Calculated properties

unpassivated, adsorbate-free Ge(001) surface, 2×1, neutral Si atom on Ge's site, 1.28 nm² cell by rev-vdW-DF2//r2SCAN+rVV10 (remark: r2SCAN+rVV10 missed its lab check) => layer-9-to-layer-6 segregation energy, negative values favour segregation 0.00 eV
amorphous oxide of Ga and Zn in the atomic ratio 5:1, H atom (neighbours Ga at 1.56 Å (which has 3 O), Zn at 1.98 Å (4 O), Zn at 2.03 Å (4 O); nearest O at 2.36 and 2.45 Å) at an O vacancy holding one H (charge 0; as H on metal; the missing O was bonded to 2 Ga and 2 Zn; nearest metals Zn at 1.8 Å, Ga at 1.9 Å, Zn at 2.2 Å, Ga at 2.3 Å and Ga at 3.2 Å) by HSE06 on r2SCAN geometries (remark: not checked against measurements; a learned potential made the glass; this form is never the stable one in HSE06) => isotropic hyperfine coupling a_iso(¹H) 9.3 MHz, principal ¹H hyperfine coupling constant of least magnitude 8.1 MHz, middle eigenvalue of the ¹H hyperfine matrix (ordered by magnitude) 8.6 MHz, largest-magnitude principal value of the ¹H hyperfine tensor 11.2 MHz
β-Si3N4(0001) with 6.0 NH2 and 6.0 NH per nm², band of the C-H stretch of CH3 bonded to N (the highest in wavenumber of 4 such; one mode per cell) at the reacting site after the step N-H* + Hf(NEtMe)4 → N-Hf(NEtMe)3* + HNEtMe, 1.5 nm² cell by rev-vdW-DF2 (remark: the product may have lower forms) => avg. bond length (stretching bonds) 1.098 Å
the gas-phase dissociation HfH(NMe2)2 → HfH(NMe2) + NMe2 by PBE0-D3(BJ)//ωB97X-D3(BJ) (remark: not checked against measurements; the spin-orbit correction may lower a closed shell slightly too much) => BDE at 0 K 4.00 eV
bare α-Al2O3 (0001) substrate, C atom (bonded to H and 2 C, and to Al of the surface) of intact adsorbed benzene, coverage 0.73 per nm² by PBEsol ΔSCF on r2SCAN+rVV10 geometries (remark: not checked against measurements) => core-level C 1s binding-energy shift (relative to C bonded to H and 2 C in gaseous C6H6) 0.21 eV
O2 adsorbed on a (0001) ruthenium surface already carrying 2.5 acetylacetonate groups per square nanometer, 1.59 nm² cell, acac: acetylacetonate by optB88-vdW//rev-vdW-DF2 (remark: the same calculation in rev-vdW-DF2 missed its lab check on clean surfaces; an adsorbed state may be short-lived) => adsorption energy E_ads (negative = bound) -2.63 eV
gas-phase reaction RuO4 + SiF(OSiH3)3 → RuO3(OSi(OSiH3)3)F, second reactant: a molecular model of a fluoride; surface modeled: silica by ωB97X-D3(BJ) (remark: a species has a lower, rearranged form) => distance in the product between the formerly bonded Si and F atoms 4.98 Å, Mayer bond order (MBO) of the cleaved Si–F bond in the product 0.00, new Ru–F bond length in the product 1.91 Å, BO_Mayer(Ru–F) of the new bond in the product 0.83, new Si–O bond length in the product 1.65 Å, BO_Mayer(Si–O) of the new bond in the product 1.04
bare Cu2O(111) surface, ordered monolayer of the sulfonic acid C18H38O3S (R-SO3H → RSO3* + H*, R = octadecyl, H* on a surface anion), 3.23 molecules per nm², 1 per cell by BEEF-vdW on rev-vdW-DF2 geometries (remark: not checked against measurements; a non-stoichiometric surface may be more stable; includes a rearrangement of the surface) => per-molecule reaction energy ΔEr (from the uncoated surface and gaseous reactant, ΔEr < 0 favorable) -3.10 eV
an O vacancy near the interface of amorphous HfO2 on amorphous In3GaZn2O8, 0.5 Å into the amorphous In3GaZn2O8 from interface 1, total charge +1, reaction: H in the O vacancy → the vacancy + H on a nearby anion by r2SCAN + transition-state theory with a kT/h prefactor (remark: one path at one site in one model; the products have a lower arrangement; not checked against measurements) => log10(k_rev/s⁻¹) with zero-point energy correction at 125 °C -0.9, log10(k_rev/s⁻¹) with zero-point energy correction at 400 °C 4.9
the reaction CH3C(CH2)C(CH2)CH2* → CH2C(CH2)C(CH2)CH2* + H* on Al-terminated RuAl(100) by RPBE//rev-vdW-DF2 (remark: not checked against measurements) => energy change of the surface reaction, each species adsorbed on its own -0.13 eV
Mg-substituted ZnO in the zinc blende structure, with a Mg cation site fraction of 16.7%, stress-free, one quasi-random Zn40Mg8O48 cell by HSE06 on r2SCAN+rVV10 geometries (remark: not checked against measurements) => E_VBM − E_VBM(wurtzite), aligned at the anions 0.03 eV, CBO with respect to the wurtzite phase (anion-aligned, positive if higher than in wurtzite) -0.11 eV
bare W(110), reaction AlEt3 → AlEt2* + Et* (AlEt3 = triethylaluminium) at a full inhibitor layer of aniline (bound by aniline → C6H6N* + ½ H2; 2.0 per nm²), 1.48 nm² cell, gas at 10 Pa by transition-state theory on optB88-vdW//r2SCAN+rVV10 (remark: not checked against measurements; with estimated vibrations) => log10(net TOF / s⁻¹) at 150 °C, without competing reactions 2.8, log10(net TOF / s⁻¹) at 250 °C, without competing reactions 2.4, log10(net TOF / s⁻¹) at 350 °C, without competing reactions 2.0
gaseous Ni(CO)2(PF3), name: dicarbonyl(trifluorophosphine)nickel by ωB97M-V//ωB97X-D3(BJ) => C 2p AO contribution to the excess-electron MO (optimized anion) 46 %, P 3p AO contribution to the excess-electron MO (optimized anion) 19 %, O 2p AO contribution to the excess-electron MO (optimized anion) 17 %, excess-electron orbital weight outside the occupied free-atom shells (relaxed anion) 14 %, RMS radius of the excess-electron orbital in the relaxed anion 2.3 Å
amorphous In-Ga-Zn oxide (In:Ga:Zn = 5:1:6), O atom (bonded to 2 In and 2 Zn; 3.76 Å from the defect) at an O vacancy holding one H (charge +1; as H on metal; the missing O was bonded to 2 In and 2 Zn; nearest metals Zn at 1.9 Å, In at 2.0 Å, In at 2.2 Å, Zn at 2.4 Å and Zn at 3.0 Å) by HSE06 on r2SCAN geometries (remark: such values missed their lab check; a learned potential made the glass; the sign means little, as η is near 1) => ¹⁷O quadrupolar coupling constant C_Q 2.77 MHz
a-SiN:H with 20 at.% H (Si44N62H26 model), reaction Si-H + H2 → Si-H + H2 of one molecule with one Si-H bond, at one 1.45 Å bond picked as typical, with the attacked Si bonded to 1 H and 3 N, and the leaving H to 1 Si by PBE0-D3(BJ) on r2SCAN+rVV10 geometries (remark: the glass is a bond-switching model; a higher saddle may lie on the way) => calculated zone-centre energy gap of the cell at the reaction's saddle point 5.55 eV
AuPb3 [I-42m], r2SCAN structure by r2SCAN + SOC + Boltzmann transport with a constant mean free path (remark: not checked against measurements) => three-axis average of the transverse orbital MR at a field-mean free path product of 100 T nm 5.6 %, three-axis average of the transverse orbital MR at a field-mean free path product of 1000 T nm 100 %, relative resistivity change from orbital motion in a longitudinal magnetic field, averaged over three axes at Bℓ = 100 T nm 3.2 %, relative resistivity change from orbital motion in a longitudinal magnetic field, averaged over three axes at Bℓ = 1000 T nm 39 %